crystal; symmetry; system; method; intragranular κ_lat along the a axis (grain size 100 nm) [W/m-K]; κL along b in a single 100 nm grain [W/m-K]; c-axis lattice thermal conductivity of a single 100 nm grain [W/m-K]
aluminum thiophosphate; I222; 300 K; r²SCAN+rVV10; 15; 0.59; 0.81
CdZnSeS; P3m1; 300 K; r2SCAN; 3.0; 3.0; 2.5